Computed values

DFT-HSE06 run on diamond-cubic Ge (space group Fd-3m), C on Ge's site next to S on Ge's site, in its lowest form at each charge finished: relaxation volume ΔV_rel of the 0 charge state = -18.2 Å3, strain derivative of the formation energy in charge state 0 under tensile biaxial strain in the (001) plane = 107 meV/%, lowest slope of formation energy vs. tensile strain among defect orientations, uniaxial stress along [110], charge 0 = -16 meV/%, highest slope of formation energy vs. tensile strain among defect orientations, uniaxial stress along [110], charge 0 = 121 meV/%
DFT-r2SCAN run on c-BN, defect pair of a Be-on-B substitution and a Be-on-B substitution, in its lowest form at each charge (remark: not checked against measurements) finished: trace of the relaxation volume tensor for q = -1, E_F at the VBM = 5.4 Å3, relaxation volume in charge state -1 with the Fermi level at the conduction band minimum = 4.9 Å3, min. slope of formation energy vs. (001) biaxial tensile strain across orientational variants of the defect, q = -1, E_F = VBM = -241 meV/%, (dE_f/dε_∥)_max over orientations, (001) biaxial strain, tension positive, q = -1, E_F = E_VBM = -144 meV/%, dE_f/dε for uniaxial stress ∥ [110] (ε > 0 in tension, q = -1, E_F = E_VBM, min. over orientations) = -121 meV/%, maximum strain derivative of the defect formation energy over orientations, uniaxial tension along [110], charge state -1, Fermi level at the VBM = -24 meV/%